Computed values

zinc-blende gallium(III) nitride (No. 216) by r2SCAN+D4 -> bulk modulus 198 GPa; vs experiment: GaN (hexagonal, P63mc): bulk modulus 188 GPa
Al2HfNiTi3Zr2 (No. 38) by SevenNet-0 (machine-learned potential) -> bulk modulus 101 GPa
B1 lead(II) telluride by MACE-MPA-0 (machine-learned potential) -> bulk modulus 39 GPa; vs experiment: bulk modulus 40.85 GPa (rock salt, single crystal, from stiffness constants)
Al4CuRh (No. 97) by PET-MAD-S 1.6 (machine-learned potential) -> bulk modulus 112 GPa